{"compound": "(101)-oriented α-cristobalite SiO₂ with single ≡Si–OH groups at a surface concentration of 4.9 nm⁻²", "system": "reaction O-[C3H9Si]* + MoO2Cl2 → O-MoOCl2(O[C3H9Si])* at a full inhibitor layer of (dimethylamino)trimethylsilane (bound by SiMe3(NMe2) + H* → SiC3H9* + C2H7N; 2.5 per nm²), surface cell area 1.63 nm²", "method": "r2SCAN+rVV10", "partial charge of the reacting Si atom at the transition state from Bader analysis [e]": 2.95, "partial charge of the reacting Mo atom at the transition state from Bader analysis [e]": 2.55}